Simulation summary

[LAK ΔSCF on r²SCAN geometries] amorphous Ga-Zn-O with Ga:Zn = 5:1, metal atom (of those within 4 Å) whose 1s level changes most at interstitial H (charge +1) (remark: not checked against measurements; a learned potential made the glass; some sites include a lasting rearrangement of the glass): Ga 2p XPS BE shift variability between sites where the probed atom is Ga (1 SD, n = 4) = 0.29 eV, Zn 2p XPS BE shift variability between sites where the probed atom is Zn (1 SD, n = 4) = 0.72 eV
[r²SCAN+rVV10] hydrogenated amorphous SiC with 42 atomic percent hydrogen (simulated as Si₄₀C₄₄H₆₀), reaction Si-C + H2 → Si-H + H-C of one molecule with one Si-C bond, arithmetic mean across 3 typical bonds (remark: barely checked against measurements; the glass is a bond-switching model; probably about 0.2 eV too low, to judge by coupled cluster on molecules): E(TS) − E(free molecule) − E(empty glass) = 2.82 eV, E_act with respect to the molecule's most favorable state next to the bond = 2.80 eV
[ωB97M-V without VV10//ωB97X-D3(BJ)] gaseous Ir(SiH3)(CO)2, name: dicarbonyl(silyl)iridium (remark: not checked against measurements): electronic contribution to the mean static polarizability = 14.9 Å3
[RPBE//r²SCAN+rVV10] Cl-adsorbed Ru(0001) (θ = 7.9 Cl/nm², initially adsorbate-free surface), removal of one surface atom as Ru(g), periodic surface cell, 0.76 nm² in area (remark: not checked against measurements; an upper bound): lowest removal energy found among the sites, with any ligands supplied by the surface = 6.86 eV
[rev-vdW-DF2] Ru/MgO(100) (single adatom, bare surface), no chemical reaction with the support (remark: the same calculation in r2SCAN+rVV10 missed its lab check): adatom binding energy Eb, free-atom reference (positive = bound) = 1.44 eV
[transition-state theory on ωB97M-V//r²SCAN+rVV10] amorphous Si3N4 with 4.3 NH2 and 4.3 NH per nm², (ethylcyclopentadienyl)(pyrrolyl)ruthenium adsorbed on a full inhibitor layer of acetic acid (bound by AcOH + NH2* → C2H3O2* + NH3; 4.3 per nm²), less one molecule per cell,, 1.16 nm² cell, gas at 10 Pa (remark: not checked against measurements; one patch of a glass that a learned potential made; the slab has a lower form; with estimated vibrations): log10 of the equilibrium fractional coverage by the intact molecule at 250 °C, ignoring reactions = -3.3
[r²SCAN+rVV10] polar orthorhombic (Pca21) ZrO₂ with Ba on 6.25% of the cation sites and compensating vacancies on 3.12% of the O sites, film orientation (111), 0% biaxial strain, Zr₃₀Ba₂O₆₂ simulation cell, one quasi-random structure: average Bader charge per Ba atom = 1.54 e, average Bader charge per Zr atom = 2.68 e, average Bader charge per O atom = -1.34 e
[ωB97X-D3(BJ)] the gas-phase addition OsO4 + NH3 → OsO3(NH2)(OH): net atomic charge of Os in the product from Hirshfeld population analysis = 0.89 e
[PBEsol on r²SCAN+rVV10 geometries] T-phase (P42/nmc) HfO₂ (101) film with 6 layers of metal ions and vacuum on both sides, indexed on a 3.6 × 3.6 × 5.2 Å cell, 1×2 cell, bare, doped with 2 Y for Hf and 1 O vacancy per 89 Å² cell, dopants in the middle layers (remark: not checked against measurements; the doped film is only metastable): solution energy relative to bixbyite Y₂O₃ and monoclinic HfO₂ = -0.225 eV per Y, absolute change in vacuum-level offset upon doping = 0.18 eV
[r²SCAN+rVV10] Pca21-phase HfO₂ doped with 3.12% Al and 3.12% Sc (cation-site basis) and containing 1.56% compensating O vacancies (O-site basis), fully relaxed, one Hf₃₀AlScO₆₃ SQS, uniform switching through the tetragonal P4_2/nmc structure (remark: not checked against measurements): polarization switching barrier = 67.4 meV per formula unit, total energy change on polarization reversal with the dopant configuration frozen = 19.0 meV per formula unit, spontaneous polarisation along c, taken as half the switched charge = 49.5 μC/cm²
[r²SCAN on r²SCAN+rVV10 geometries] α-quartz SiO₂(0001) with a geminal silanol surface concentration of 9.7 × 10¹⁴ cm⁻², N atom (in C12H33N4Zr; bonded to 2 C and Zr; one of 3 alike) of reacted Zr(NEtMe)4 (turned into C12H33N4Zr (with H from the slab, on O)), surface coverage 0.70 nm⁻² (remark: other products may be lower): net Bader charge of the nitrogen atom in the ground state = -1.30 e, N Bader charge (core-hole state, incl. hole charge) = -1.21 e, gain in QTAIM electron population of the adsorbate due to the core hole (exaggerates the charge transfer) = 0.08, max–min spread in initial-state N 1s chemical shifts among like atoms = 0.32 eV
[r²SCAN] heavily boron-doped Si₃Ge (P-4m2) with 12.5% germanium-site substitution (1.5×10²¹ cm⁻³), atomically ordered alloy, neutral dopants on a regular lattice, r2SCAN cell of the dopant-free crystal (remark: not checked against measurements): SOC-induced change in E_VBM − EF (undoped host, rigid-band approximation, same hole concentration) = 0.037 eV
[HSE06 (partly with r²SCAN force constants) + T-matrix and Boltzmann transport] c-BP, beryllium replacing boron, -1 charge state, excluding phonon scattering by free carriers (remark: the same calculation in r2SCAN missed its lab check on dopants that give free carriers): κL at 300 K with 1 × 10¹⁷ defects/cm³ = 535 W/(m K), κL at 300 K with 1 × 10¹⁸ defects/cm³ = 532 W/(m K), kL (300 K, defect conc. 1e19 cm⁻³) = 505 W/(m K), κL at 300 K with 1 × 10²⁰ defects/cm³ = 375 W/(m K), κL at 300 K with 1 × 10²¹ defects/cm³ = 175 W/(m K)
[r²SCAN on r²SCAN+rVV10 geometries] amorphous sp²-bonded BN, reaction B-N + NH3 → B-NH2 + H-N of one molecule with one B-N bond, at one 1.5 Å bond picked as typical, with the attacked B bonded to 3 N, and the leaving N to 3 B at angles of 114° and 115° to the bond (remark: barely checked against measurements; the glass is a bond-switching model; probably about 0.2 eV too low, to judge by coupled cluster on molecules; the highest of 2 saddles): E(TS) − E(free molecule) − E(empty glass) = 2.23 eV
[ωB97M(2)//PBE0-D3(BJ)] gas-phase reaction TeHF → Te + HF (remark: not checked against measurements; spin-orbit coupling is treated only roughly): ΔH(298 K) of reaction = 45.9 kJ/mol
[B3LYP-D4/C-PCM] third transition state for Ga–As bond cleavage in Ga(OH)₂(H₂O)-AsH₂ (GaAs cluster model) by H₃PO₄ in water, 3 further explicit waters, etchant at 1 mol/L, a path on which the metal first binds the new group; at this point: Ga-As breaks: r(Ga–As_leaving) = 2.962 angstrom, abs(ν_imag) = 36 cm-1
[rev-vdW-DF2] clean 2×1-reconstructed Si(001) surface, band of the antisymmetric deformation of SiH3 bonded to Si (mixed with the scissor of SiH2 bonded to C and Si; 2 modes per cell) at the reacting site after the step Si2H6(g) → Si2H5* + H* (at the two atoms of one dimer (bare Si and bare C)), computational cell 2.4 nm² in area (remark: the product may have lower forms): harmonic freq. (intensity-weighted avg.) = 889 cm-1
[a collision-limit estimate on ωB97M(2)//PBE0-D3(BJ)] the gas-phase reaction In(SiH3)Cl2 → In(SiH3)Cl + Cl (remark: not checked against measurements): upper-bound log10 k(p→∞) at 200 °C, with k in s⁻¹ = -24.8, upper-bound log10 k(p→∞) at 300 °C, with k in s⁻¹ = -17.4, upper-bound log10 k(p→∞) at 400 °C, with k in s⁻¹ = -12.2
[harmonic transition-state theory on optB88-vdW//rev-vdW-DF2] AlI* → Al* + I* on Mo(111) (remark: the same calculation in rev-vdW-DF2 missed its lab check on barriers; the saddle is mainly another motion than the bond's breaking): log10 of the rate constant of the forward reaction in s⁻¹ at 200 °C = 11.6, log10 of the rate constant of the forward reaction in s⁻¹ at 300 °C = 11.7, log10 of the rate constant of the forward reaction in s⁻¹ at 400 °C = 11.8, 300 °C reverse rate constant per site at unit coverages, log10(k/s⁻¹) = 5.8, log10 of the reactive uptake coefficient per gas-surface collision at T = 300 °C = 0.0
[scalar-relativistic r²SCAN] Fe + Ba system (two neutral atoms in free space), in the lowest electronic state located: HOMO eigenvalue at an interatomic distance of 0.7 Å = -2.15 eV, HOMO eigenvalue at an interatomic distance of 0.8 Å = -3.60 eV, HOMO eigenvalue at an interatomic distance of 0.9 Å = -3.92 eV, HOMO eigenvalue at an interatomic distance of 1 Å = -3.89 eV, HOMO eigenvalue at an interatomic distance of 1.1 Å = -4.40 eV, HOMO eigenvalue at an interatomic distance of 1.2 Å = -4.56 eV
[CCSD(T)//ωB97X-D3(BJ)] gas-phase abstraction from MoO₂F₂ by CH₃ to form MoO₂F and CH₃F (remark: the same calculation in ωB97M-V missed its lab check on activation energies; a large T1 diagnostic; its basis overbinds saddles with such heavy atoms, so the barrier is probably too low): activation enthalpy at 298 K relative to the separated reactants on the doublet surface = 120.4 kJ/mol
[r²SCAN] amorphous InGaZnO₄ with a low mass density of 5.53 g cm⁻³, O atom (bonded to 1 Ga and 3 Zn; 2.91 Å from the defect) at an O vacancy holding one H (charge +1; as H on metal; the missing O was bonded to 1 In and 2 Zn; nearest metals Zn at 1.5 Å, Zn at 1.6 Å, In at 2.5 Å, Ga at 2.9 Å and Zn at 3.4 Å) (remark: such values missed their lab check; a learned potential made the glass): C_Q(¹⁷O) = 1.55 MHz, quadrupolar asymmetry = 0.62
[GGA-PBEsol] LaScO₃ perovskite, epitaxial (110) film, in-plane biaxial strain of -2%, orthorhombic Pnma, pseudocubic a ≤ b, monodomain, 0 K, strain held fixed (remark: not checked against measurements): out-of-plane dielectric constant between fields of ±1 MV/cm = 28.7, P_ind normal to the film (E = 1 MV/cm) = 2.46 μC/cm², dielectric energy storage density under a field of 1 MV/cm perpendicular to the film = 1.23 J/cm³
[r²SCAN ΔSCF on r²SCAN+rVV10 geometries] bare α-Al2O3(0001), Si atom (bonded to 2 H and 2 N, and to O of the surface) of intact adsorbed SiH2(NHtBu)2, coverage 0.73 per nm² (remark: its lab check passed, but had no case like this; partly dissociated, with a bond stretched by over 18%; a bond of the surface opens): Si 2p3/2 XPS binding energy referred to the vacuum level of the surface before adsorption and calibrated to a single measured peak = 106.63 eV